Calculated properties

HSE06@PBE predicts that an isolated sheet of ordered WSe0.5Te1.5 has a calculated bandgap energy of 1.69 eV.
r²SCAN gives Pd3Be2 (space group Fmmm) a ΔHf of -0.56 eV atom⁻¹.